tetragonal Cu2CrS4 in P-42m, +2% (001) biaxial strain | HSE06 | calculated energy gap: 1.13 eV
orthorhombic magnesium zirconium trioxide in Imma | DD-RSH-CAM | calculated energy gap: 6.00 eV
rhombohedral Mg6HgS6Se in R3m | r2SCAN+rVV10 | calculated energy gap: 1.66 eV
K2HfF4BrCl in Cm, at 6 GPa | N12-SX | calculated energy gap: 6.47 eV